Calculated properties

GFN1-xTB (tight binding) predicts that Zn on the Cu site in Zr₂CuS₄ (#141) (1 out of 4) has an electronic DOS in a window of about ±0.4 eV centered on the Fermi energy of 1.794 states/eV per atom.
PBEsol gives a neutral Mg vacancy in SrMg₂Pd (#63) (periodic cell with 32 atoms) an electronic DOS in a window of about ±0.4 eV centered on the Fermi energy of 0.540 states/eV per atom.
r2SCAN predicts that Mo on the Ti site in CaTi₂O₄ (#63) (1 out of 12) has an electronic DOS in a window of about ±0.4 eV centered on the Fermi energy of 0.281 states/eV per atom, a net μ_spin per cell of 0.002 μB and a maximum local spin moment of 1.053 μB.
PBEsol gives In on the Cu site in Pt₂CuAl (#123) (12.5% In doping) an electronic DOS in a window of about ±0.4 eV centered on the Fermi energy of 0.220 states/eV per atom.
r2SCAN gives I on the Te site in Y₃SnTe₂ (#71) (5.56% I doping) an electronic DOS in a window of about ±0.4 eV centered on the Fermi energy of 0.368 states/eV per atom.
GAM gives a neutral Al-on-Co antisite (8-fold site) in Ru2Co3Al5 (P4/mmm) (40-atom cell) an electronic DOS in a window of about ±0.4 eV centered on the Fermi energy of 0.511 states/eV per atom, a spin polarization ratio near the Fermi energy of 0.30 %, a net μ_spin per cell of 0.783 μB and a maximum local spin moment of 0.479 μB.
r2SCAN+rVV10 predicts that a neutral Al vacancy (12-fold site) in Ti₂Co₃Al₃ (#99) (periodic cell with 32 atoms) has an electronic DOS in a window of about ±0.4 eV centered on the Fermi energy of 0.628 states/eV per atom.
LDA predicts that Lu substituting for Y (next to 3 P and 3 Te) in Y8P3Te4Se (R-3m) (1 in 16) has an electronic DOS in a window of about ±0.4 eV centered on the Fermi energy of 0.382 states/eV per atom.